Simulation summary

[r²SCAN+rVV10 on rescaled rev-vdW-DF2 geometries] substitutional C at a site 1.8 Å below the Rh(100) surface, relaxed C position: off-site (remark: the same calculation in rev-vdW-DF2 missed its lab check on pure metals): substitution energy of C for Rh (C referenced to gas-phase CH4 minus 2 H2, Rh to solid Rh) = 2.08 eV, segregation energy E_seg with respect to the same type of site at a depth of 3.7 Å (negative if this site is favoured) = -1.70 eV
[RPBE on rescaled rev-vdW-DF2 geometries] As in place of one Si atom in the top plane of the Si-terminated hexagonal MoSi2(10-11) surface (remark: the same calculation in rev-vdW-DF2 missed its lab check on pure metals): E_subst for As replacing Si, with μ(As) = E(AsH3, gas) − (3/2)E(H2, gas) and μ(Si) = E(solid Si) per atom = -1.07 eV, segregation energy E_seg with respect to the same type of site at a depth of 4.5 Å (negative if this site is favoured) = -1.67 eV
[RPBE on rescaled rev-vdW-DF2 geometries] titanium incorporated substitutionally at one lattice site 2.0 Å into ferromagnetic nickel from its (111) surface (remark: the same calculation in rev-vdW-DF2 missed its lab check on pure metals): substitution energy of Ti for Ni relative to solid Ti and ferromagnetic bulk Ni = -1.64 eV, segregation energy E_seg with respect to the same type of site at a depth of 4.0 Å (negative if this site is favoured) = -0.25 eV
[r²SCAN+rVV10 on rescaled rev-vdW-DF2 geometries] substitutional B at the Pt site 4.0 Å below the Si-terminated PtSi(011) surface, lattice parameters b < a < c, B moves off the lattice site on relaxation (remark: the same calculation in rev-vdW-DF2 missed its lab check on pure metals): E_subst for B replacing Pt, with μ(B) = E(BH3, gas) − (3/2)E(H2, gas) and μ(Pt) = E(solid Pt) per atom = 1.62 eV